Q: What does DFT (LDA) give for a (11-20)-oriented AlB2-type YSi2 surface?
A: The work function is 4.00 eV.
In the lab, YSi2 (phase not stated) shows a work function of 3.26 eV.

Task: estimate the r2SCAN+rVV10 result for CsV6Sn2Sb4 in C2/m, No. 12.
Answer: net moment 0.00 μB per atom

Q: What does DFT-HSE06 give for Cs4BeGa3Ti3O12(AsO4) in P21?
A: The volume is 18.1 Å³ per atom.

Q: What does DFT-r2SCAN give for boron in an interstitial position in V6Ni16Si7 in Fm-3m, No. 225?
A: The change of the cell's net moment with one B atom added is -0.72 μB.

Q: What does DFT-r2SCAN give for a (001)-oriented Zr5Pd5Cu2Au8 surface in P2/c, No. 13?
A: The surface energy is 1.56 J/m².

Task: estimate the DFT-r2SCAN result for ScTi2B6 in R-3m, No. 166.
Answer: volume 9.0 Å³ per atom

Task: estimate the r2SCAN+U result for pyrochlore Lu2Sn2O7.
Answer: calculated least direct gap 3.47 eV

Q: What does optB86b-vdW give for Ta2Te3 in C2/m, No. 12?
A: The net moment is 0.00 μB per atom.

Q: What does DFT-r2SCAN give for tetragonal YTaO4 in I4_1/a, No. 88?
A: The net moment is 0.00 μB per atom.

Task: estimate the DFT-r2SCAN result for Co18Ni14IrCu7 in R3m, No. 160.
Answer: volume 10.8 Å³ per atom

Q: What does r2SCAN, from the Fermi surface give for HfIrSi in Pnma, No. 62?
A: The mean plasma frequency is 2.81 eV.

Q: What does r2SCAN+rVV10 give for TlSbO3 in R3m?
A: The density is 8.50 g/cm³, the energy above competing phases is 28 meV/atom and the cohesive energy is 4.14 eV/atom.

Task: estimate the DFT-r2SCAN result for a (100)-oriented pyrochlore Sc2Ge2O7 surface.
Answer: ionization potential 6.61 eV

Task: estimate the DFT-r2SCAN result for Mg2CdZnS4 in I-42m, No. 121.
Answer: density 3.29 g/cm³, energy above competing phases 20 meV/atom and cohesive energy 3.48 eV/atom

Task: estimate the r2SCAN+U result for La8Mo8O35 in P-1, No. 2.
Answer: bulk modulus 80 GPa

Q: What does DFT-HSE06 give for Ba2InO3Cl in P4/nmm, No. 129?
A: The calculated least direct gap is 4.19 eV and the calculated band gap with spin-orbit coupling is 3.48 eV.

Q: What does DFT-r2SCAN give for Cu2S in I4132?
A: The net moment is 0.00 μB per atom.

Task: estimate the r2SCAN+rVV10, without spin-orbit coupling, averaged at 300 K, over all directions result for La6XeO12 in R-3.
Answer: mean hole mass 1.63 mₑ

Task: estimate the r2SCAN+U ΔSCF, scaled to measurement result for orthorhombic CaHfO3 in Pnma, No. 62.
Answer: estimated energy of Ce³⁺'s lowest 4f-5d absorption 3.83 eV

Task: estimate the DFT-HSE06 result for Sr5Ta4O15 in P-3m1, No. 164.
Answer: calculated band gap 4.48 eV
As measured, Sr5Ta4O15 (P-3m1) has a band gap of 4.75 eV (hexagonal, powder).

Task: estimate the DFT-HSE06 result for Li2MgZrO4 in I-4m2.
Answer: calculated band gap 4.77 eV

Task: estimate the DFT-r2SCAN result for LaNi4Rh in Cmmm, No. 65.
Answer: net moment 0.37 μB per atom

Task: estimate the r2SCAN+rVV10 result for NaHoGe2Te4 in P2_1/m, No. 11.
Answer: energy of formation -0.75 eV per atom

Q: What does DFT-r2SCAN give for a neutral magnesium-site vacancy in Mg2Pt6B in Fm-3m, No. 225 (under magnesium-rich conditions)?
A: The defect formation energy is 3.71 eV.